Crystal  Space group  Case  Theory  Remark  Average DOS within approximately ±0.4 eV of the Fermi level [states/eV per atom]
calcium zirconium nickel silicide (CaZrNi6Si4)  P6/mmm, #191  cell parameters taken from CaZrRh6Si4  DFT (PBE)  doubtful  0.878
GeSi3W2  I4_1md, #109  under uniaxial strain of +2% in the [001] direction  DFT (PBEsol)  -  0.178
Al4Zr3C6  R-3m  -  DFT (PBE)  -  0.154
intermetallic AlCu  R-3m, #166  -  DFT (PBE)  -  0.328